Calculated properties

La1 Nb4 Ru6 Y1 (space group I4/mmm) by MACE-MPA-0 (machine-learned potential) => cell volume per atom 17.9 Å^3/atom
C4 Si1 Ta2 Ti1 (space group P2/m) by r2SCAN+D3(BJ)+SOC => cell volume per atom 10.1 Å^3/atom
Nb1 W5 (space group P-1) by HISS+SOC => cell volume per atom 16.1 Å^3/atom
Ba4N2FI (space group R-3m) by r2SCAN-L => cell volume per atom 27.0 Å^3/atom